reaction P(NH2)(g) + e⁻ → P(g) + NH2⁺(g) + 2e⁻ | PBE0-D3(BJ)//ωB97X-D3(BJ) (remark: not checked against measurements; a ground state's spin is unsure) | E_th (thermochemical, 0 K) 14.29 eV
the gas-phase dissociative electron attachment e⁻ + PHBr2 → PHBr⁻ + Br | r2SCAN-D4//ωB97X-D3(BJ) (remark: not checked against measurements) | E_th (thermochemical, 0 K) 1.25 eV